{"formula": "Re3Se2Te4", "sg": "P-6m2", "xc": "DFT (r2SCAN)", "remark": "doubtful: it includes the strain energy of another functional's geometry", "enthalpy of formation [eV/atom]": 0.09}